{"formula": "Zn2HgMgSe4", "sg": "I-42m, tetragonal", "xc": "HSE06 with spin-orbit coupling where it matters, at 300 K", "density-of-states mass of the holes in HSE06 [mₑ]": 0.68}
{"formula": "InSiSe3", "sg": "P-31m, trigonal", "xc": "HSE06 with spin-orbit coupling where it matters, at 300 K", "density-of-states mass of the holes in HSE06 [mₑ]": 3.28}
{"formula": "SnZnCu2Te2Se2", "sg": "C2, monoclinic", "case": "carriers: holes", "xc": "HSE06 with spin-orbit coupling where it matters, at 300 K", "density-of-states mass of the holes in HSE06 [mₑ]": 0.34}
{"formula": "Cd2MgS3", "sg": "Cmc21, orthorhombic", "xc": "HSE06 with spin-orbit coupling where it matters, at 300 K", "density-of-states mass of the holes in HSE06 [mₑ]": 1.80}
{"formula": "Cd4Te3Se", "sg": "Pmm2, orthorhombic", "xc": "HSE06 with spin-orbit coupling where it matters, at 300 K", "density-of-states mass of the holes in HSE06 [mₑ]": 0.48}
{"formula": "Mg2SnSiAs4", "sg": "I-4", "xc": "HSE06 with spin-orbit coupling where it matters, at 300 K", "density-of-states mass of the holes in HSE06 [mₑ]": 0.59}
{"formula": "CdAg2SiTe2S2", "sg": "C2, monoclinic", "xc": "HSE06 with spin-orbit coupling where it matters, at 300 K", "density-of-states mass of the holes in HSE06 [mₑ]": 0.90}
{"formula": "Al4GaSb5", "sg": "Imm2, orthorhombic", "xc": "HSE06 with spin-orbit coupling where it matters, at 300 K", "density-of-states mass of the holes in HSE06 [mₑ]": 0.51}
{"formula": "Cd2Ge2As3P", "sg": "C2", "xc": "HSE06 with spin-orbit coupling where it matters, at 300 K", "density-of-states mass of the holes in HSE06 [mₑ]": 0.25}
{"formula": "MgCd2ZnO4", "sg": "Imma", "xc": "HSE06 with spin-orbit coupling where it matters, at 300 K", "density-of-states mass of the holes in HSE06 [mₑ]": 2.64}
{"formula": "Ga2GeS", "sg": "I-42d, tetragonal", "xc": "HSE06 with spin-orbit coupling where it matters, at 300 K", "density-of-states mass of the holes in HSE06 [mₑ]": 1.52}
{"formula": "CdCu2SiTe2S2", "sg": "C2, monoclinic", "xc": "HSE06 with spin-orbit coupling where it matters, at 300 K", "density-of-states mass of the holes in HSE06 [mₑ]": 0.48}
{"formula": "Ge8Te7S", "sg": "R3m", "xc": "HSE06 with spin-orbit coupling where it matters, at 300 K", "density-of-states mass of the holes in HSE06 [mₑ]": 1.03}
{"formula": "CdAs2", "sg": "I4122, tetragonal", "xc": "HSE06 with spin-orbit coupling where it matters, at 300 K", "density-of-states mass of the holes in HSE06 [mₑ]": 0.65}
{"formula": "CuGeAsS", "sg": "Pmn21, orthorhombic", "case": "carriers: holes", "xc": "HSE06 with spin-orbit coupling where it matters, at 300 K", "density-of-states mass of the holes in HSE06 [mₑ]": 0.66}
{"formula": "In2BaSb4", "sg": "Pnma, orthorhombic", "xc": "HSE06 with spin-orbit coupling where it matters, at 300 K", "density-of-states mass of the holes in HSE06 [mₑ]": 0.29}